First-principles data

- glassy InGaZnO$_4$, O atom (bonded to 1 In, 1 Ga and 1 Zn; 3.92 Å from the defect) at interstitial H (charge -1; as H on metal; nearest metals Ga at 1.6 Å, Zn at 2.9 Å, Ga at 3.2 Å, In at 3.2 Å and Ga at 3.3 Å): HSE06 on r2SCAN geometries (remark: such values missed their lab check; a learned potential made the glass; usually not the lowest form at this charge) quadrupole coupling C_Q of ¹⁷O 5.32 MHz